First-principles data

r2SCAN with spin–orbit coupling predicts that C12H10Cl2N2O2 [P-1] has a spin splitting of the valence band of 0.00 meV, a coefficient α of the SOC-induced valence-band spin splitting of 0.00 eV Å, an energy separation of the spin-split conduction bands of 0.00 meV and a CB spin-splitting coefficient α of 0.00 eV Å.
r²SCAN gives Fe2Te3Se [Pm] a K/μ of 1.59, a longitudinal sound velocity v_L of 3.67 km s⁻¹, a shear wave velocity of 2.14 km s⁻¹, an average sound velocity of 2.38 km s⁻¹, a Debye characteristic temperature of 246 K and a minimal lattice thermal conductivity (k_min) of 0.54 W m-1 K-1.